cubic KNa<sub>2</sub>Sb in Fm-3m
functional: DFT (r2SCAN)
bulk elastic modulus: 21 GPa

orthorhombic BaPt<sub>4</sub>GaGe in Cmmm
functional: r²SCAN+rVV10
bulk elastic modulus: 155 GPa